DFT results

Calculations on Ag1 O1 S1 Tb1 (P4/nmm) with DFT-r2SCAN yield a mean atomic volume of 17.2 Å³/atom. Experimentally, Ba2Sb (I4/mmm) has a density of 5.23 g/cm³ (La2Sb type, X-ray diffraction). Calculations on barium antimonide (Ba2Sb) (I4/mmm) with r2SCAN+rVV10 yield a ρ of 5.15 g/cm3, an energy above the lowest-energy combination of other phases of 22 meV atom⁻¹, a cohesive energy (E_coh) of 3.52 eV per atom and a density of states at the Fermi energy of 0.45 per eV per atom. Calculations on a (100)-oriented surface of CaSc2O4 (calcium scandate) (Pnma) with DFT-r2SCAN yield a surface formation energy of 1.33 J/m². Calculations on perovskite yttrium chromite (temperature: 600) with DFT-HSE06 (remark: without scattering by spins) yield a lattice thermal conductivity along the most conductive direction at 600 K from the Boltzmann transport equation with HSE06 of 4.65 W/m·K, an isotropic average of κl at 600 K in the absence of isotopic disorder (HSE06 Boltzmann transport calculation) of 4.60 W/m·K, a phonon thermal conductivity along a at 600 K from the BTE with HSE06 force constants of 4.61 W/m·K, a HSE06 phonon thermal conductivity in the b direction at 600 K from Boltzmann transport theory of 4.52 W/m·K and a HSE06 lattice thermal conductivity κ_lat in the c direction at 600 K from the phonon Boltzmann equation of 4.65 W/m·K. With r2SCAN+rVV10, we obtain for the (10-10) surface of trigonal Te (P3121) a surface formation energy of 0.23 J/m². With r2SCAN with independent particles and HSE06's gap, where absorption reaches 1 per μm, we obtain for Ag1 P1 Pt1 S2 (Cmc2_1) (remark: by direct transitions alone, 0.45 eV above the indirect gap) an E(α = 1 μm⁻¹) of 1.34 eV. Calculations on zinc-blende Ge0.5Si0.5 (temperature: 300, bands: hse06, doping: 19) with r2SCAN's bands fitted to HSE06's (with spin-orbit coupling) yield a HSE06+SOC band gap of the bands used (negative for band overlap) of 1.04 eV. With DFT-r2SCAN, we obtain for HfVIr intermetallic (Imma) a bulk elastic modulus of 227 GPa. Calculations on strontium magnesium hydride (Sr2MgH6) (P-3) with r2SCAN+rVV10 yield a mean atomic volume of 12.1 Å³/atom. Calculations on Y5Ga2O2 (Imma) with DFT-r2SCAN yield a formation energy from the elements of -1.69 eV per atom. In the lab, CdGeAs2 (I-42d) shows a thermal conductivity of 4.18 W/(m K) (single crystal, in the basal plane) and a thermal conductivity of 4.18 W/(m K). Calculations on chalcopyrite cadmium germanium arsenide (I-42d) with r2SCAN+rVV10 yield an a-axis lattice thermal conductivity at 300 K (r2SCAN, phonon BTE) of 6.99 W/m·K, a lattice thermal conductivity along the b axis at 300 K (BTE, r2SCAN) of 6.99 W/m·K, a c-axis phonon thermal conductivity κph at T = 300 K (Boltzmann transport equation, r²SCAN meta-GGA) of 7.06 W/m·K, a MFP below which phonons contribute 50% of κ_lat at 300 K (r²SCAN, BTE) of 232.1 nm, a direction-averaged phonon thermal conductivity of the isotopically pure crystal at 300 K from the Boltzmann transport equation with r2SCAN of 7.09 W/m·K and a four-phonon scattering rate of heat-carrying phonons normalized to their total rate at 300 K (Boltzmann equation, r2SCAN functional) of 14.9 %. With AMSET without the carriers' screening of phonons (r2SCAN's bands fitted to HSE06's, with spin-orbit coupling), we obtain for ordered Cd0.2Zn0.8Se0.8S0.2 (I-4) (temperature: 600, bands: hse06, carriers: electrons, doping: 19) an n-type Seebeck coefficient S (10¹⁹ cm⁻³, 600 K, AMSET) of -159 uV/K, an n-type PF_max at 600 K calculated with AMSET of 4.0 μW/(cm K²), a (S²σ)_max along the best-performing axis (n-type, T = 600 K, AMSET) of 4.1 μW/(cm K²), a best-to-worst-axis S²σ ratio at 600 K from AMSET, at the electron concentration that maximizes the best-axis S²σ of 1.0 and a peak dimensionless figure of merit for electron carriers at 600 K with an assumed phonon thermal conductivity κph of 0.20. With DFT-HSE06, we obtain for Br1 O4 Y3 (Cmcm) a theoretical direct band gap of 5.78 eV and a theoretical E_gap with SO coupling of 5.77 eV. With DFT-r2SCAN, we obtain for Ba1 Mg2 O8 Sb2 (R-3) a total magnetic moment per atom of 0.00 μB/atom. With a photodiode's simulation (drift-diffusion, with HSE06's gap and AMSET on r2SCAN's bands), we obtain for actinium aluminum oxide (AcAlO3) (Pm-3m) a η × f_3dB of 0.00 GHz and a QE at 266 nm of 0.00 %. Calculations on wurtz-stannite Cu2CdSiSe4 with Boltzmann equation in r2SCAN yield a proportion of κL due to wave-like phonon tunnelling at 300 K (Boltzmann equation, r2SCAN) of 4.00 %, a max-to-min anisotropy ratio of the phonon thermal conductivity at 300 K from r²SCAN BTE calculations of 1.44, a minimum principal component of κph(300 K) from the BTE at the r²SCAN level of 2.25 W/m·K, a mean fractional phonon linewidth at T = 300 K from r²SCAN Boltzmann transport calculations of 3.40 % and a κl,avg at T = 300 K (r²SCAN) of 2.88 W/m·K. Calculations on titanium tantalum aluminum carbide (Ti2TaAlC2) (P6_3/mmc) with r2SCAN+rVV10 yield a formation energy from the elements of -0.85 eV per atom. Calculations on SiSe (silicon monoselenide) (P2_1/c) with r2SCAN+rVV10 yield a bulk elastic modulus of 28 GPa. Calculations on ScSbTe3 (Pnma) with r2SCAN+rVV10 yield a mean atomic volume of 32.6 Å³/atom. With DFT-r2SCAN, we obtain for Ti5Sn2 intermetallic (R-3m) a bulk elastic modulus of 106 GPa. Calculations on ScNb2O6 (P21/c) with r2SCAN0 yield a max. atomic moment of 0.41 μB and a μ_0M_s of 0.11 T. Calculations on AgZnInTe3 (Cm) with DFT-HSE06 yield a lattice thermal conductivity along the most conductive direction at 300 K from the Boltzmann transport equation with HSE06 of 3.28 W/m·K. With r2SCAN+U, we obtain for LiGdMo2O8 (lithium gadolinium molybdate) (P2/c) (remark: the magnetic order is undecided) a max. atomic moment of 6.84 μB, a μ_0M_s of 0.00 T and an E(lowest non-FM order) − E(FM) of 0.0 meV per magnetic atom. Calculations on calcium silver telluride (CaAg2Te2) (P-3m1) with DFT-r2SCAN yield a mean atomic volume of 27.6 Å³/atom. With DFT-r2SCAN, we obtain for CrB-type VB (Cmcm) a √⟨v_F²⟩ of 4.52 10⁵ m/s, a plasma frequency for light polarized along a of 3.51 eV, a b-axis plasma energy ħω_p of 4.44 eV and an intraband plasma frequency for c-axis polarisation of 4.38 eV. With Meep, on r2SCAN, we obtain for nickel rhodium boride (NiRhB) (C2/m) a WGP ER (λ = 365 nm) of 28.2 dB and an optical transmission through the wire-grid polarizer (WGP) at 365 nm of 65 %. Calculations on Ca2 O10 Si2 Sn1 Ti1 (P-1) with DFT-HSE06 yield a theoretical direct band gap of 5.06 eV. Calculations on lithium strontium bromide (Li2SrBr4) (Pnma) with DFT-HSE06 yield a theoretical electronic band gap of 5.41 eV. Calculations on scandium zirconium nitride (ScZr3N) (Pm-3m) (wavelength: 633, thickness: 10) with DFT-PBEsol yield a spectrally averaged (400–700 nm) volume-normalised absorption of a small nanosphere in water of 13.4 μm² per μm³, a spectrally averaged (700–1350 nm) volume-normalised absorption of a small nanosphere in water of 6.1 μm² per μm³ and an average interband ε2 from 800 to 2500 nm of 33.8. With BSE on r2SCAN, we obtain for Cs3Cd2F7 (I4/mmm) a linear dichroism in F K-edge XAS of 1.84 Mb and a BSE core-exciton binding energy of the first F K-edge peak of 0.9 eV. With DFT-HSE06, we obtain for Ag2 Hg1 S3 Se1 Si1 (Cm) a theoretical electronic band gap of 1.35 eV. With DD-RSH-CAM with spin-orbit coupling, we obtain for Sr3Ga3TaSi2O14 (STGS) (P321) a theoretical excess of the smallest direct bandgap over the fundamental bandgap at the DD-RSH-CAM level of 0.10 eV.